First-principles data

Q: What does hybrid DFT (HSE06) give for an unbroken Si–O bond near the interface of nitrided SiO2 on (001) silicon (0.9 Å into the amorphous SiO2 from interface 1, total charge 0, reaction: among the atoms of Si-O + H2O, a step that breaks O-H and forms Si-O and O-H) (remark: one path at one site in one model; not checked against measurements)?
A: The E_FS relative to neutral site + H2O(g) is 1.57 eV.